Computed values

| crystal | space group | case | theory | result |
|---|---|---|---|---|
| CuPtLa₂C | P4/mmm, #123 | - | HISS | DOS near EF (about ±0.2 eV) 0.634 states/eV per atom |
| HfZr₂C₃ | Immm, #71 | - | DFT-HSE06 | calculated bandgap 0.00 eV |
| Ir2GaAl | P4/mmm | - | vdW-DF-cx | DOS near EF (about ±0.2 eV) 0.408 states/eV per atom; Fermi-surface average of vF 3.390 10⁵ m/s |
| ordered Mg₀.₅Zn₀.₅Se | P4̄m2, #115 | at 4 GPa | DFT-PBEsol | atomic volume 22.8 Å^3/atom |